Q: What does revTPSS give for T′-neodymium copper oxide (space group No. 139) (remark: 4f moments left out)?
A: The magnetic moment is 0.02 μB/atom.